Within r²SCAN+rVV10, the reaction BuSH → SH* + C4H9* (BuSH = butanethiol) on Cu(110) (clean surface) (1.08 nm² supercell) (remark: this method missed its lab check on barriers) is found to have an activation barrier (from the adsorbed state) of 1.06 eV and a transition-state energy (relative to the separated reactants) of -0.32 eV.

Within r²SCAN+rVV10, P21/c-phase HfO₂ with 6.25% of cation sites La, 6.25% of cation sites Sc and 3.12% of O sites vacant to compensate charge (stress-free, Hf₂₈La₂Sc₂O₆₂ SQS supercell, one configuration) is found to have an effective coordination number of O of 3.3 and a mean bond length of O of 2.129 Å.

Within ωB97M(2)//PBE0-D3(BJ), the gas-phase reaction Ir(MeCp)(cod) → Ir(cod) + MeCp (cod: 1,5-cyclooctadiene) (remark: not checked against measurements; far from the other functionals) is found to have a reaction enthalpy at 298 K of 512.2 kJ/mol.

An ordered monolayer of the silanetriol C12H12O3Si (O-H* + R-Si(OH)3 → O-Si(OH)2R* + H2O, R = biphenyl-4-yl) on β-Si3N4(0001) with 6.0 OH and 6.0 NH per nm² (4 molecules per nm², 2 per cell) was studied in BEEF-vdW on rev-vdW-DF2 geometries (remark: not checked against measurements; the silanes aren't cross-linked), where its reaction energy per molecule (from the uncoated surface and the gas, negative if favourable) equals -0.47 eV.

Within r²SCAN ΔSCF on HSE06 geometries, a Si atom (bonded to 3 O at 1.61 to 1.64 Å and 1 Si at 2.38 Å; 1.1 Å from the defect's centre; 4.1 Å into the amorphous SiO2 from the interface) at an O vacancy (charge 0; 4.7 Å into the amorphous SiO2 from the interface) in a stack of SiO₂ on (110)-oriented Si (remark: atoms' shifts narrowly missed their lab check; one small model of the interface; the frozen core made Si's shifts 12% too large in test molecules) is found to have a core-level Si 2p binding-energy shift (relative to the same atom without the defect) of -0.71 eV.

H interstitial in amorphous In-Zn-O (In:Zn = 1:5) (mean over sites, EF = Ec, versus ½H₂) was studied in r²SCAN (remark: a learned potential made the glass; not checked against measurements; some of its traps are shallow in r2SCAN, and may ionise in a larger cell), where its formation energy (charge -1) equals 1.02 eV.

Within LAK on r²SCAN geometries, a Ga atom (bonded to 4 O; 3.81 Å from the defect) at an O vacancy holding one H (charge -1; as H on metal; the missing O was bonded to 2 Ga and 2 Zn; nearest metals Ga at 1.8 Å, Zn at 2.5 Å, Ga at 2.9 Å, In at 3.3 Å and Zn at 3.5 Å) in low-density amorphous structure of InGaZnO₄ at 5.24 grams per cubic centimetre (remark: such values missed their lab check; a learned potential made the glass; it may ionize in a larger cell; metals trap two of the electrons, and in HSE06 such forms are almost never as stable as charge +1; includes a lasting rearrangement of the glass) is found to have a quadrupole coupling C_Q of ⁷¹Ga of 16.8 MHz.

cyclo-CCHCH(O)CHCH adsorbed on Ir(211) was studied in optB88-vdW//rev-vdW-DF2 (remark: the same calculation in rev-vdW-DF2 missed its lab check), where its formation energy (against H2O(g), CH4(g) and H2(g)) equals 5.07 eV.